DFT results

(0 1 0) orthorhombic In₂CrTeO₈ surface in #65, 3.4 Å film; r2SCAN meta-GGA; average nearest-neighbor distance: 1.966 Å; slab thickness d between the centres of the outermost atoms: 2.429 Å; separation of the closest pair of atoms: 1.924 Å
SrCaAu2Zn2 in P-3m1, (11-20) surface, 6.8 Å film; r2SCAN meta-GGA; average nearest-neighbor distance: 2.758 Å; slab thickness d between the centres of the outermost atoms: 4.730 Å; separation of the closest pair of atoms: 2.557 Å
La5ScZn4, (110) film, about 8 Å thick, with Cu for the outermost Zn; DFT (PBEsol); average nearest-neighbor distance: 3.024 Å; thickness between the outermost atoms: 5.192 Å; substituent–host nearest-neighbor distance in the film: 2.881 Å
(11-20) trigonal La₃Bi₂Te surface in #164, 4.6 Å film; r2SCAN meta-GGA; average nearest-neighbor distance: 3.138 Å; slab thickness d between the centres of the outermost atoms: 2.642 Å; separation of the closest pair of atoms: 3.124 Å
(1 1 0) tetragonal Ta₅Pd surface in #123, 9.3 Å film; r2SCAN meta-GGA; average nearest-neighbor distance: 2.728 Å; slab thickness d between the centres of the outermost atoms: 6.899 Å; separation of the closest pair of atoms: 2.686 Å
ScTaRuFe in F-43m, (110) surface, 4.4 Å film; DFT (PBEsol); average nearest-neighbor distance: 2.480 Å; slab thickness d between the centres of the outermost atoms: 2.754 Å; separation of the closest pair of atoms: 2.405 Å
(1 1 0) MnP-type PdSn surface, 5.0 Å film; r2SCAN meta-GGA; average nearest-neighbor distance: 2.688 Å; slab thickness d between the centres of the outermost atoms: 3.649 Å; separation of the closest pair of atoms: 2.644 Å
ZrIr2Si, (001) film, about 10 Å thick (on the ordered crystal's own axes), with Ni for the outermost Ir; DFT (PBEsol); average nearest-neighbor distance: 2.422 Å; thickness between the outermost atoms: 9.259 Å; substituent–host nearest-neighbor distance in the film: 2.206 Å